Computed values

Ti₄As₃ in I4̄3d, No. 220, (611) slab by DFT-r2SCAN => γ_surf 1.35 J/m2
Cd₃BeTe₄ in I4̄2m, No. 121 by r2SCAN+rVV10 => V/N 31.0 Å^3/atom
RbFeSi₂O₆ in C2/c, No. 15 by r2SCAN+U => total magnetic moment per atom 0.00 Bohr magnetons per atom
V8O15 in P-1 by r2SCAN+U => total magnetic moment per atom 0.43 Bohr magnetons per atom